DFT results

Calculations on a Sn substitutional on Ga next to a Cd substitutional on Ga in wurtzite gallium(III) nitride (charge +1, spin 1/2, about Cs symmetry, nucleus: N with 3 Ga at 1.95 Å and 1 Cd at 2.25 Å, with the most spin) with HSE yield a p-projected spin magnetization within the atom's PAW sphere of 0.386 electrons.

With HSE, we obtain for In on Ge's site next to N on Ge's site in diamond-cubic Ge in Fd-3m (at the measured lattice, charge -1, spin 1/2, about C3v symmetry, nucleus: N with 3 Ge at 2.05 to 2.06 Å and 1 In at 2.32 Å, part of the defect, 2.05 Å from the atom with the most spin) (remark: the cell is far too small for this state; sensitive to the k-mesh) a p-projected spin magnetization within the atom's PAW sphere of -0.004 electrons.

Calculations on a Co substitutional on La in A-type lanthana (charge +2, spin 3, about Cs symmetry, nucleus: O with 1 Co at 1.79 Å and 3 La at 2.61 to 2.77 Å, 1.79 Å from the atom with the most spin) with HSE (remark: a lower, rearranged state exists) yield a p-projected spin magnetization within the atom's PAW sphere of 0.379 electrons.

Calculations on a N substitutional on O in zircon-type ZrSiO4 (charge +2, spin 1/2, about C1 symmetry, nucleus: O with 1 N at 1.40 Å, 1 Si at 1.78 Å and 2 Zr at 2.45 to 2.53 Å, 1.4 Å from the atom with the most spin) with HSE (remark: a lower, rearranged state exists) yield a p-projected spin magnetization within the atom's PAW sphere of 0.049 electrons.

Calculations on Be on B's site next to a vacancy of B in h-BN in P63/mmc (at the measured lattice, charge -1, spin 1/2, about C1 symmetry, nucleus: N with 3 B at 1.43 to 1.44 Å, 2.39 Å from the atom with the most spin) with HSE yield a p-projected spin magnetization within the atom's PAW sphere of 0.030 electrons.

Calculations on a Ru substitutional on In in bixbyite indium(III) oxide in #206 (charge +1, spin 1, on the In site with 6 O at a mean 2.18 Å, about Ci symmetry, nucleus: O with 1 Ru at 1.97 Å and 3 In at 2.22 to 2.30 Å, 1.97 Å from the atom with the most spin, mean of 2 alike) with HSE yield a p-projected spin magnetization within the atom's PAW sphere of 0.064 electrons.

Calculations on a Tc substitutional on Zr in baddeleyite (zirconium dioxide) (charge -3, spin 1, about C1 symmetry, nucleus: O with 1 Tc at 1.98 Å and 2 Zr at 1.99 to 2.11 Å, 1.98 Å from the atom with the most spin) with HSE (remark: this charge is never the stable one; the ground state is unsure) yield a p-projected spin magnetization within the atom's PAW sphere of 0.046 electrons.

With HSE, we obtain for a Si substitutional on Ge next to a Ga substitutional on Ge in argutite (germania) (charge +1, spin 1, about Cs symmetry, nucleus: O with 2 Ge at 1.98 to 2.01 Å and 1 Ga at 2.10 Å, with the most spin) a p-projected spin magnetization within the atom's PAW sphere of 0.688 electrons.

With HSE, we obtain for a Ni substitutional on Si in Si2N2O (disilicon dinitride oxide) in #36 (charge -1, spin 3/2, about C1 symmetry, nucleus: O with 1 Si at 1.59 Å and 1 Ni at 1.78 Å, 1.78 Å from the atom with the most spin) a p-projected spin magnetization within the atom's PAW sphere of 0.160 electrons.

With HSE, we obtain for a Mg substitutional on Hf next to a La substitutional on Hf in ordered Hf0.5Zr0.5O2 in #7 (polar orthorhombic phase, Hf and Zr in alternate (001) planes, charge 0, spin 1/2, about C1 symmetry, nucleus: O with 2 Zr at 2.03 to 2.04 Å and 1 La at 2.36 Å, 2.61 Å from the atom with the most spin) (remark: a lower, rearranged state exists) a p-projected spin magnetization within the atom's PAW sphere of 0.026 electrons.

Calculations on a Sn substitutional on Hf next to a Mg substitutional on Hf in m-hafnia (charge -1, spin 1/2, about C1 symmetry, nucleus: O with 3 Hf at 2.03 to 2.16 Å, 2.81 Å from the atom with the most spin) with HSE (remark: this charge is never the stable one) yield a p-projected spin magnetization within the atom's PAW sphere of 0.033 electrons.

Calculations on a missing Mg atom next to an Al substitutional on Mg in periclase (magnesia) (charge 0, spin 1/2, about Cs symmetry, nucleus: O with 5 Mg at 2.00 to 2.07 Å, 3.05 Å from the atom with the most spin, mean of 2 alike) with HSE (remark: HSE06, which gave the structure, may spread the hole too far; its structure isn't quite that of the measured centre) yield a p-projected spin magnetization within the atom's PAW sphere of 0.032 electrons.